Calculated properties

InTeSe (space group P21/c) | r2SCAN+rVV10 | band centre from the valence band top (filled shells, Te 5p) -2.16 eV | electrons per atom (filled shells, Se 4p) 4.3 | band centre from the valence band top (filled shells, Se 4p) -3.38 eV
RbGaSiO4 (space group P31c) | DFT-r2SCAN | electron mass (in the ab plane) 0.46 m_e | electron mass (along c) 0.48 m_e
Mg6Pd2Au (space group P-3m1) | DFT-r2SCAN | reflectance (450 nm) 67 % | reflectance (550 nm) 70 % | reflectance (633 nm) 76 % | reflectance (650 nm) 76 %
CaSn5 (space group P6/mmm) | DFT-r2SCAN | nearest neighbours (Sn–Sn) 3.03 Å | nearest neighbours (Ca–Sn) 3.23 Å
CsGa3(SeO3)2F6 (space group P63mc) | DFT-r2SCAN | quadrupole coupling size (Ga) 31.8 MHz | highest NQR line (Ga) 15.9 MHz
Ba3YZn4 (space group P4/mmm) | DFT-r2SCAN | reflectance (450 nm) 60 % | reflectance (550 nm) 51 % | reflectance (633 nm) 58 % | reflectance (650 nm) 59 %
V2CrB2 (space group P4/mbm) | DFT-r2SCAN | volume 9 Å³/atom
C16H16Ag2F6N2O6S4 (space group P-1) | r2SCAN+rVV10 | electron mass within layers 2.8 m_e | electron density of states mass 6.4 m_e | effective density of conduction states at 300 K 4.1e+20 per cm³ | distance to the next conduction band 0.01 eV | hole mass 8.3 m_e | hole mass within layers 5.9 m_e
Ba2Ag3GaAl4 (space group P-4m2) | DFT-r2SCAN | shear modulus 24.4 GPa | Young's modulus 63.8 GPa | Poisson ratio 0.31 | density 5.49 g/cm³ | hydrostatic bulk modulus 55.8 GPa | universal anisotropy index 0.73
Cs2NaBP2 (space group C2/m) | r2SCAN+rVV10 | volume 31 Å³/atom
AgAsSe2 (space group R-3) | r2SCAN+rVV10 | mean Bader basin volume (Ag) 20.5 Å³ | mean Bader basin volume (As) 22.9 Å³ | mean Bader basin volume (Se) 26.1 Å³
RhSeF (space group P3m1) | r2SCAN+rVV10 | field gradient Vzz (Rh) -0.68 ×10²¹ V/m² | field gradient's asymmetry (Rh) 0.00 | field gradient Vzz (Se) -20.5 ×10²¹ V/m² | field gradient's asymmetry (Se) 0.00 | field gradient Vzz (F) -2.60 ×10²¹ V/m² | field gradient's asymmetry (F) 0.00
MnSeO4 (space group Pmn21) | r2SCAN+U | computed least direct gap 3.09 eV
TlScIn2Cl6 (space group R-3) | r2SCAN+rVV10 | electron mass (in the ab plane) 2.1 m_e | electron mass (along c) 0.97 m_e
CaPdCuAl (space group R3m) | DFT-r2SCAN | formation energy -0.5 eV/atom
Na2TlMnO4 (space group P2/m) | r2SCAN+U | electron effective mass 1.70 m_e
ordered Y3AsTe0.5Se1.5 (space group C2/m) | r2SCAN+rVV10 | permittivity at 633 nm (ε1) -0.08 | permittivity at 633 nm (ε2) 2.0
C12H32Br2CuO10 (space group P-1) | r2SCAN+rVV10 | formation energy -0.5 eV/atom
Ni2V2O7 (space group P2_1/c) | r2SCAN+U | gap slope with pressure -8.9 meV/GPa | computed gap slope with log volume 1.02 eV | computed least direct gap slope with log volume 1.02 eV | log moment slope with log volume 0.09 | hydrostatic bulk modulus 115 GPa
Zr2Cr2Si2C (space group C2/m) | DFT-r2SCAN | field gradient Vzz (Zr) 1.25 ×10²¹ V/m² | field gradient's asymmetry (Zr) 0.94 | quadrupole coupling size (Zr) 5.30 MHz | highest NQR line (Zr) 1.42 MHz | field gradient Vzz (Cr) 3.64 ×10²¹ V/m² | field gradient's asymmetry (Cr) 0.91
BaAg8Al4 (space group I4/mmm) | DFT-r2SCAN | colour CIELAB (L*) 84 | colour CIELAB (a*) 1 | colour CIELAB (b*) 2 | colour CIELAB (C*) 3
La4YTe5 (space group I4/m) | r2SCAN+rVV10 | unscreened plasma energy of free electrons 4.48 eV | least unscreened plasma energy over polarisations 4.39 eV | lowest plasmon 10.38 eV | plasmonic quality −ε1/ε2 at 633 nm 0.08 | sunlight absorbed by an opaque piece 50 % | daylight through a 10 nm film 73 %
Fe10O9F11 (space group Pm) | r2SCAN+U | energy above hull 25 meV/atom | density 4.53 g/cm³
Ba3Se2S (space group Immm) | r2SCAN+rVV10 | shear modulus 24.5 GPa | Young's modulus 61.6 GPa | Poisson ratio 0.26 | density 4.77 g/cm³ | hydrostatic bulk modulus 42.4 GPa | universal anisotropy index 1.1
ScHfCuZn (space group P4mm) | DFT-r2SCAN | field gradient Vzz (Zn) -0.29 ×10²¹ V/m² | field gradient's asymmetry (Zn) 0.00 | quadrupole coupling size (Zn) 0.842 MHz | highest NQR line (Zn) 0.253 MHz
MnAlCr4S8 (space group F-43m) | DFT-r2SCAN | site moments (Mn) -3.99 μB | site moments (Cr) 2.85 μB
HfZrTiNi2Pd2As4 (space group Pm) | DFT-r2SCAN | electrons per atom (filled shells, Hf 5d) 3.0 | band centre from the Fermi level (filled shells, Hf 5d) -3.30 eV | electrons per atom (filled shells, Zr 4d) 3.1 | band centre from the Fermi level (filled shells, Zr 4d) -3.08 eV | electrons per atom (filled shells, Ti 3d) 2.9 | band centre from the Fermi level (filled shells, Ti 3d) -2.26 eV
Sc4SbS3 (space group P6_3/mmc) | DFT-r2SCAN | width of hyperbolic range 0.00 eV | mean interband ε2 from 800 to 2500 nm 33
Sc5TiIn6 (space group Immm) | DFT-r2SCAN | mean Bader charge (Sc) 1.27 e | mean Bader charge (Ti) 0.77 e | mean Bader charge (In) -1.19 e
KZn2NpCl8 (space group R-3) | r2SCAN+U | magnetisation 0.14 T
Sc3Mg3PtSi2 (space group P-62m) | DFT-r2SCAN | mean Bader basin volume (Sc) 12.5 Å³ | mean Bader basin volume (Mg) 6.1 Å³ | mean Bader basin volume (Pt) 43.7 Å³ | mean Bader basin volume (Si) 35.2 Å³
BaTh(PO4)2 (space group C2/c) | DFT-r2SCAN | elastic constant (C46) -11.2 GPa